DFT results

| Crystal | System | Functional | Result |
|---|---|---|---|
| the first intermediate in the aqueous cleavage of the Nb-O bond of NbO(OH)2-ONbO(OH)2 (a cluster model of Nb2O5) by H2O2 (keeping its O-O bond) | 3 further explicit waters, etchant at 1 mol/L, a path on which the metal first binds the new group; at this point: with the bond whole and a new group other than water on the metal | ωB97M-V/SMD//B3LYP-D4 | Wiberg bond index (WBI) for the Nb-O bond to the departing group 0.42; IAO charge on the central Nb atom 1.85 e; IAO charge on the leaving O -0.82 e |
| first intermediate in the cleavage of the Nb–O bond of the Nb2O5 cluster model NbO(OH)2-ONbO(OH)2 by HF2⁻ in water | 3 further explicit waters, etchant at 1 mol/L, a path on which the metal first binds the new group; at this point: with the bond whole and a new group other than water on the metal | ωB97M-V/SMD//B3LYP-D4 | Wiberg bond index (WBI) for the Nb-O bond to the departing group 0.89; IAO charge on the central Nb atom 1.83 e; IAO charge on the leaving O -0.82 e; WBI of the newly formed Nb–F bond 0.57 |